Calculated properties

CCrV (P3m1); r2SCAN meta-GGA; Curie–Weiss temperature -3.9 K
MgPd8Au2 (C2/m); r2SCAN meta-GGA; main component Vzz of the EFG tensor at Au -0.81 ×10²¹ V/m²; ηQ(Au) 0.73
Pr2Cr3Co14 (R-3m); r2SCAN meta-GGA (remark: 4f moments left out); log-log slope of magnetic moment versus volume 1.60
WCr3B4 (Imm2); r2SCAN + SOC; magneto-crystalline anisotropy energy density K_MCA 0.58 MJ/m³; E_MAE 0.13 meV per magnetic atom